Calculated properties

Sr2LaSb2 in P-3m1 by r2SCAN+rVV10 -> minimum strontium–antimony bond distance d$_{min}$ 3.21 Å, minimum lanthanum–antimony bond distance d$_{min}$ 3.39 Å
monoclinic potassium hexachlorotungstate(V) in C2/c by r2SCAN+U+rVV10 -> minimum tungsten–chlorine bond distance d$_{min}$ 2.31 Å, minimum potassium–chlorine bond distance d$_{min}$ 3.18 Å
monoclinic IrK$_2$Br$_4$F$_2$ in C2/m by r2SCAN+rVV10 -> minimum iridium–fluorine bond distance d$_{min}$ 1.96 Å, minimum iridium–bromine bond distance d$_{min}$ 2.44 Å, minimum potassium–fluorine bond distance d$_{min}$ 2.74 Å
orthorhombic C$_9$H$_3$Cl$_4$NO$_2$ in P2$_1$2$_1$2$_1$ by r2SCAN+rVV10 -> minimum carbon–hydrogen bond distance d$_{min}$ 1.08 Å, minimum carbon–oxygen bond distance d$_{min}$ 1.20 Å, minimum carbon–nitrogen bond distance d$_{min}$ 1.33 Å, nearest-neighbour spacing d(C–C) 1.38 Å, minimum carbon–chlorine bond distance d$_{min}$ 1.75 Å
Ca2Ni4RuGe3 in P-4m2 by r²SCAN -> minimum nickel–germanium bond distance d$_{min}$ 2.37 Å, minimum nickel–ruthenium bond distance d$_{min}$ 2.40 Å, minimum calcium–nickel bond distance d$_{min}$ 3.07 Å
C10H9CdNO8 in No. 2 by r2SCAN+rVV10 -> minimum hydrogen–oxygen bond distance d$_{min}$ 0.98 Å, minimum hydrogen–carbon bond distance d$_{min}$ 1.08 Å, minimum carbon–oxygen bond distance d$_{min}$ 1.24 Å, minimum nitrogen–carbon bond distance d$_{min}$ 1.35 Å, nearest-neighbour spacing d(C–C) 1.38 Å, minimum cadmium–oxygen bond distance d$_{min}$ 2.19 Å
hexagonal Nb$_4$InC$_2$Bi in P-6m2 by r²SCAN -> minimum niobium–carbon bond distance d$_{min}$ 2.21 Å, minimum niobium–bismuth bond distance d$_{min}$ 3.01 Å, minimum niobium–indium bond distance d$_{min}$ 3.03 Å
Pd2Ag3Au in P-3m1 by r²SCAN -> minimum palladium–gold bond distance d$_{min}$ 2.81 Å, minimum palladium–silver bond distance d$_{min}$ 2.83 Å
monoclinic Al$_5$Pt$_{11}$ in P2/m by r²SCAN -> minimum platinum–aluminum bond distance d$_{min}$ 2.51 Å, nearest-neighbour spacing d(Pt–Pt) 2.72 Å
triclinic C$_{20}$H$_{17}$ClN$_2$O$_4$ in P1 by r2SCAN+rVV10 -> minimum hydrogen–nitrogen bond distance d$_{min}$ 1.03 Å, minimum carbon–hydrogen bond distance d$_{min}$ 1.08 Å, minimum carbon–nitrogen bond distance d$_{min}$ 1.34 Å, nearest-neighbour spacing d(C–C) 1.39 Å, minimum oxygen–chlorine bond distance d$_{min}$ 1.44 Å
Tl2UO4 in I4/mmm by r²SCAN -> minimum uranium–oxygen bond distance d$_{min}$ 1.92 Å, minimum thallium–oxygen bond distance d$_{min}$ 2.88 Å
Zr2Ru3Bi2 in R3m by r²SCAN -> minimum ruthenium–bismuth bond distance d$_{min}$ 2.74 Å, minimum zirconium–ruthenium bond distance d$_{min}$ 2.76 Å
monoclinic Cd$_2$CaCs$_2$Se$_4$ in C2/m by r2SCAN+rVV10 -> minimum cadmium–selenium bond distance d$_{min}$ 2.58 Å, minimum calcium–selenium bond distance d$_{min}$ 2.97 Å, minimum cesium–selenium bond distance d$_{min}$ 3.66 Å
orthorhombic AlGa$_2$Ir$_2$NiTi$_3$ in Amm2 by r²SCAN -> minimum nickel–aluminum bond distance d$_{min}$ 2.41 Å, minimum nickel–gallium bond distance d$_{min}$ 2.43 Å, minimum iridium–aluminum bond distance d$_{min}$ 2.61 Å, minimum titanium–iridium bond distance d$_{min}$ 2.65 Å
TaNiRuRh in Pmmm by r²SCAN -> minimum nickel–rhodium bond distance d$_{min}$ 2.65 Å, minimum tantalum–ruthenium bond distance d$_{min}$ 2.65 Å
triclinic Cs$_4$Re$_6$C$_4$N$_4$S$_9$ in P-1 by r2SCAN+rVV10 -> minimum carbon–nitrogen bond distance d$_{min}$ 1.17 Å, minimum rhenium–carbon bond distance d$_{min}$ 2.08 Å, minimum rhenium–sulfur bond distance d$_{min}$ 2.39 Å, minimum cesium–nitrogen bond distance d$_{min}$ 3.01 Å